{"compound": "tetragonal scheelite BiVO4", "space_group": "I41/a", "method": "PET-MAD-S 1.6 (machine-learned potential)", "lowest q = 0 optical phonon frequency ν_opt (minus sign if imaginary) [cm-1]": 57.74}
{"compound": "cubic Ca1 Cr4 Mn1 Se8", "space_group": "F-43m, #216", "system": "+0.5% uniaxial strain along [111]", "method": "r2SCAN meta-GGA", "lowest q = 0 optical phonon frequency ν_opt (minus sign if imaginary) [cm-1]": 81.88}
{"compound": "tetragonal Bi1 Sc1 Se1", "space_group": "I4/mmm, #139", "method": "HSE06 hybrid DFT", "lowest q = 0 optical phonon frequency ν_opt (minus sign if imaginary) [cm-1]": -32.38}
{"compound": "orthorhombic ordered Mo0.5W0.5Ge2", "space_group": "Cmmm, #65", "system": "at 3 GPa", "method": "PET-OMat-S (machine-learned potential)", "lowest q = 0 optical phonon frequency ν_opt (minus sign if imaginary) [cm-1]": 123.4}
{"compound": "fluorite-type NiSi2", "system": "-1% biaxial strain in the (001) plane", "method": "HSE06 hybrid DFT", "lowest q = 0 optical phonon frequency ν_opt (minus sign if imaginary) [cm-1]": 315.3}
{"compound": "tetragonal Pt2Si", "system": "-1.2% biaxial strain in the (100) plane", "method": "BLYP", "lowest q = 0 optical phonon frequency ν_opt (minus sign if imaginary) [cm-1]": 110.2}
{"compound": "tetragonal Sn1 Ti1 Zr1", "space_group": "P4/nmm, #129", "method": "PET-MAD-S 1.6 (machine-learned potential)", "lowest q = 0 optical phonon frequency ν_opt (minus sign if imaginary) [cm-1]": 98.14}
{"compound": "trigonal O6 Se1 Sn1 Sr1", "space_group": "P312, #149", "method": "DFT (PBEsol)", "lowest q = 0 optical phonon frequency ν_opt (minus sign if imaginary) [cm-1]": 121.9, "average high-frequency dielectric constant": 3.631, "directionally averaged long-wavelength refractive index": 1.905, "birefringence Δn (n_e − n_o)": -0.198}
{"compound": "Nb2Mo3", "space_group": "R-3m", "method": "HSE06 hybrid DFT", "lowest q = 0 optical phonon frequency ν_opt (minus sign if imaginary) [cm-1]": 203.7}
{"compound": "Hf2ZrN", "space_group": "Cmmm", "system": "+2.4% uniaxial strain along [010]", "method": "HSE06 hybrid DFT", "lowest q = 0 optical phonon frequency ν_opt (minus sign if imaginary) [cm-1]": 101.9}
{"compound": "rhombohedral Al1 Zn1", "space_group": "R-3m, #166", "method": "r2SCAN meta-GGA", "lowest q = 0 optical phonon frequency ν_opt (minus sign if imaginary) [cm-1]": 75.79}
{"compound": "orthorhombic Mo1 Si2 Ta3", "space_group": "Cmmm, #65", "method": "HSE06 hybrid DFT", "lowest q = 0 optical phonon frequency ν_opt (minus sign if imaginary) [cm-1]": 98.31}
{"compound": "trigonal ordered In0.25Al0.75Sb", "space_group": "P3m1, #156", "method": "DFT (PBEsol)", "lowest q = 0 optical phonon frequency ν_opt (minus sign if imaginary) [cm-1]": 31.19}
{"compound": "antiperovskite Ti3AlC", "system": "+2.25% uniaxial strain along [110], other dimensions held", "method": "HSE06 hybrid DFT", "lowest q = 0 optical phonon frequency ν_opt (minus sign if imaginary) [cm-1]": 205.3}
{"compound": "orthorhombic Cu3 Ta1 Ti2", "space_group": "Pmmm, #47", "method": "HSE12s", "remark": "doubtful: it relaxed to a cell whose proportions differ from the given one's by over 8%", "lowest q = 0 optical phonon frequency ν_opt (minus sign if imaginary) [cm-1]": 60.49}
{"compound": "rhombohedral S2 Sb2 Se1", "space_group": "R3m, #160", "method": "MACE-MPA-0+D3(BJ) (machine-learned potential)", "lowest q = 0 optical phonon frequency ν_opt (minus sign if imaginary) [cm-1]": 54.12}
{"compound": "orthorhombic ordered Hf0.5Zr0.25Ti0.25N", "space_group": "Pmmm, #47", "method": "SevenNet-l3i5 (machine-learned potential)", "lowest q = 0 optical phonon frequency ν_opt (minus sign if imaginary) [cm-1]": 100.6}
{"compound": "rhombohedral ordered Cd0.75Zn0.25S0.75Te0.25", "space_group": "R3m, #160", "method": "r2SCAN meta-GGA", "lowest q = 0 optical phonon frequency ν_opt (minus sign if imaginary) [cm-1]": 47.76}
{"compound": "InAl2NAs2", "space_group": "Imm2", "system": "-1.5% biaxial strain in the (100) plane", "method": "r2SCAN meta-GGA", "lowest q = 0 optical phonon frequency ν_opt (minus sign if imaginary) [cm-1]": 104.7}
{"compound": "monoclinic Ba2 Bi1 Nb1 O6", "space_group": "C2/m, #12", "method": "r2SCAN meta-GGA", "lowest q = 0 optical phonon frequency ν_opt (minus sign if imaginary) [cm-1]": 41.30, "average high-frequency dielectric constant": 5.468, "directionally averaged long-wavelength refractive index": 2.338}
{"compound": "orthorhombic ordered Nb0.25Ta0.75", "space_group": "Immm, #71", "system": "at 8 GPa", "method": "r2SCAN meta-GGA", "lowest q = 0 optical phonon frequency ν_opt (minus sign if imaginary) [cm-1]": 106.5}
{"compound": "rhombohedral Al1 C1 Zr2", "space_group": "R3m, #160", "system": "on the lattice of Ti2AlC", "method": "DFT (PBEsol)", "lowest q = 0 optical phonon frequency ν_opt (minus sign if imaginary) [cm-1]": 211.3}
{"compound": "BaCa3Ge8", "space_group": "R32", "system": "-3% uniaxial strain along [0001]", "method": "PET-MAD-S 1.6 (machine-learned potential)", "lowest q = 0 optical phonon frequency ν_opt (minus sign if imaginary) [cm-1]": -54.47}
{"compound": "cubic Al7 Nb1", "space_group": "Fm-3m, #225", "method": "PET-OMat-S (machine-learned potential)", "lowest q = 0 optical phonon frequency ν_opt (minus sign if imaginary) [cm-1]": 88.32}
{"compound": "tetragonal B3 N2 P1", "space_group": "I-4m2, #119", "system": "at 10 GPa", "method": "r2SCAN meta-GGA", "lowest q = 0 optical phonon frequency ν_opt (minus sign if imaginary) [cm-1]": 370.0, "κ_l,avg (300 K) [W/mK]": 240.9, "κ_lat ⊥ c at 300 K [W/mK]": 268.5, "mean κ_lat of the monoisotopic crystal at T = 300 K [W/mK]": 268.4}
{"compound": "TiTaMnNi", "space_group": "F-43m", "system": "on the lattice of TiTaMnIr", "method": "MACE-MPA-0 (machine-learned potential)", "lowest q = 0 optical phonon frequency ν_opt (minus sign if imaginary) [cm-1]": 118.2}
{"compound": "tetragonal Co4 Ga3 Ge1", "space_group": "P4/mmm, #123", "method": "r2SCAN meta-GGA", "lowest q = 0 optical phonon frequency ν_opt (minus sign if imaginary) [cm-1]": 71.08}
{"compound": "Mg4HgS2Se3", "space_group": "R3m", "method": "DFT (PBEsol)", "lowest q = 0 optical phonon frequency ν_opt (minus sign if imaginary) [cm-1]": 22.12}
{"compound": "ThCr2Si2-type SrCo2Si2", "system": "+0.5% biaxial strain in the (001) plane", "method": "MACE-MPA-0 (machine-learned potential)", "lowest q = 0 optical phonon frequency ν_opt (minus sign if imaginary) [cm-1]": 142.8}
{"compound": "rhombohedral H1 I1 O1 Zr1", "space_group": "R-3m, #166", "method": "PET-OMAD-S+D3(BJ) (machine-learned potential)", "lowest q = 0 optical phonon frequency ν_opt (minus sign if imaginary) [cm-1]": 58.07}
{"compound": "Sr2HfS4", "space_group": "I4/mmm", "method": "MACE-MPA-0 (machine-learned potential)", "lowest q = 0 optical phonon frequency ν_opt (minus sign if imaginary) [cm-1]": -35.19}
{"compound": "rhombohedral ordered Hg0.4Zn0.6Se0.8Te0.2", "space_group": "R3m, #160", "system": "at 2 GPa", "method": "r2SCAN meta-GGA", "lowest q = 0 optical phonon frequency ν_opt (minus sign if imaginary) [cm-1]": 12.87}